tetragonal GeMoO4 (space group #109), (110)-oriented surface, t_film = 4.5 Å
functional: DFT-PBEsol
calculated energy gap: 1.86 eV

CHfSiZr, slab cut parallel to the (110) plane, slab thickness of about 12 Å, indexed in the ordered cell, Si atoms nearest the surface replaced with Ge
functional: MS-B86bl
workfunction: 4.45 eV

trigonal C3SiTiW (space group #156)
functional: DFT-HSE06
calculated energy gap: 0.00 eV

D019 Ir3Mo, (0001)-oriented surface, t_film = 8.7 Å
functional: r²SCAN+SOC
surface energy per unit area: 2.71 J m⁻²

Sr3Pd7Al2 (space group R-3m)
functional: DFT-r2SCAN
V/N: 19.5 Å³ per atom

orthorhombic IrMo3PtRu (space group #38), neutral Ru vacancy (V_Ru) (site 2 of 2), 36-atom host supercell
functional: N12
D(E) averaged from about 0.4 eV below to about 0.4 eV above EF: 0.916 states/eV per atom

monoclinic Sc3SiTe2 (space group #12)
functional: PET-OMat-S (machine-learned potential)
remark: without LO-TO splitting
ω_max(Γ): 315 cm^-1

trigonal NbPV (space group #157), W incorporated on the vanadium sublattice (W_V), 1 of 9 replaced
functional: r²SCAN+rVV10
substitutional energy: 1.09 eV

monoclinic Cd2Cs2OSe2 (space group #12)
functional: DFT-PBEsol
harmonic average of the effective mass of holes over crystal directions: 0.608 m₀
GH: 13.70 GPa
E_VRH: 34.74 GPa
Poisson's ratio (Hill): 0.268
polycrystalline longitudinal elastic wave velocity vl: 2.795 km/s

monoclinic BiCuSe3Sn (space group #11)
functional: DFT-HSE06
unit-cell edge length a: 8.596 Å
cell length b: 4.048 Å
c: 9.049 Å
mass density: 6.715 g/cm³
avg. NN distance rNN: 2.676 Å
lattice angle β of the conventional cell: 99.41 degrees

monoclinic Al8As7B2P2Sb (space group #6)
functional: MACE-MPA-0 (machine-learned potential)
bulk modulus: 81 GPa

orthorhombic Cu2FeGeSe4 (space group #42), Ni incorporated on the Cu sublattice (Ni_Cu), 1 of 8 replaced
functional: DFT-r2SCAN
D(E) averaged from about 0.4 eV below to about 0.4 eV above EF: 0.165 states/eV per atom
electron spin polarization in an energy window around EF: -18.68 %
total spin moment per cell: 1.004 μB
maximum local spin moment: 3.346 μB